DFT results

Task: estimate the r2SCAN+D4 result for Si4TeS3 [P-1].
Answer: density 3.26 g/cm³ and energy above competing phases 431 meV/atom

Q: What does r2SCAN meta-GGA give for Ba₃Ag₄Cd₄ [Immm, orthorhombic]?
A: The density is 6.93 g/cm³, the energy above competing phases is 17 meV/atom, the cohesive energy is 2.28 eV/atom and the states at Fermi level is 0.51 per eV per atom.